Simulation summary

the reaction Ta(CH3)3Cl2* + AlCl2* → Ta(CH3)3Cl* + AlCl3* on Al-terminated Al3Ta(110)
functional: harmonic transition-state theory on r2SCAN+rVV10//rev-vdW-DF2
remark: the same calculation in rev-vdW-DF2 missed its lab check on barriers; the barrier may be too low, as DFT didn't follow the whole path; no saddle, as the path falls straight to the products
log10 of the reverse rate coefficient in s⁻¹ per surface site at 300 °C, for unit coverages of the reacting species: -10.0

the reactant complex of the gas-phase reaction HN(CH3)2 + Si(OCH3)(OSiH3)3 → CH3OH + Si(OSiH3)3(N(CH3)2), singlet; second reactant: a molecular model of a methoxy group; surface modeled: silica
functional: PW6B95-D3(BJ)//ωB97X-D3(BJ)
remark: not checked against measurements
H(298 K) − ΣH(free reactants, 298 K): -28.9 kJ mol⁻¹

gaseous [HfCl4]2
functional: PBE0-D3(BJ)
permanent electric dipole moment: 0.00 D
orbital energy of the HOMO: -9.47 eV
theoretical ΔE_HOMO-LUMO: 6.81 eV
E_ZPVE: 27.3 kJ mol⁻¹
standard molar entropy at 298 K: 584 J/(mol K)
harmonic wavenumber of the strongest infrared band: 384 cm^-1

Cl replacing O in the Pt(111)/m-HfO2(010)/Pt(111) MIM stack, site coordinated to 2 Hf and 1 Pt, 2.1 Å from the electrode's surface plane at interface 1, 9.4×10¹³ cm⁻²
functional: GGA-PBEsol
remark: one site in one model
number of electrons the electrode gains from the defect, from Bader analysis: 0.34
Bader charge of the Cl atom: -0.58 e

β-Si3N4 (P63/m), Zr on Si's site, charge -1, spin 1/2, about Cs symmetry, nucleus: Si with 4 N at 1.67 to 1.76 Å, 2.93 Å from the atom with the most spin, mean of 2 alike
functional: r2SCAN on HSE06 geometries
Voronoi spin population of the atom: 0.078 electrons

YMgCu4 (F-43m)
functional: RPBE
remark: not checked against measurements
specific Sharvin conductance, (001) plane: 0.520 ×10¹⁵ S/m²
specific Sharvin conductance, (110) plane: 0.576 ×10¹⁵ S/m²
specific Sharvin conductance, (111) plane: 0.579 ×10¹⁵ S/m²
⟨G/A⟩ in the ballistic limit, averaged over all plane normals: 0.561 ×10¹⁵ S/m²

alpha-gallium nitride, Pt in an interstitial position, net spin moment: 0 μB for charge +4, 1 μB for charge +3
functional: r2SCAN + one-dimensional multiphonon theory with HSE06 coupling
remark: one charge is never the lowest (negative U); one charge would lose its carrier to a band; from an extrapolated curve; other routes probably dominate; depends on where the coupling is taken; such values missed their lab check badly, and real capture can be far faster
direct multiphonon-emission cross section for conduction-band electron capture at 300 K, q = +4: 1.5e-23 cm²

melt-quenched amorphous InGaZnO4 (quench rate 270 K/ps), Ga atom (bonded to 4 O; 2.60 Å from the defect) at interstitial H (charge -1; as a hydroxyl; nearest metals Ga at 2.5 Å, Zn at 2.6 Å, Ga at 2.6 Å, In at 2.8 Å and Ga at 3.0 Å)
functional: r²SCAN
remark: not checked against measurements; a learned potential made the glass; metals trap two of the electrons, and in HSE06 such forms are almost never as stable as charge +1; includes a lasting rearrangement of the glass; without the cell's charged background, about 0.2 eV higher per unit of positive charge; with the core hole its sign may differ
Ga 1s XPS binding energy shift (initial-state approximation) referenced to the mean of all Ga sites in the defect-free film: 0.56 eV
ΔE_B(Ga 1s, initial state) with respect to the same site in the defect-free cell: 0.33 eV